First-principles data

We ran HSE06 on MgPbNa2F6 (space group R3) and found that its calculated band gap is 6.15 eV.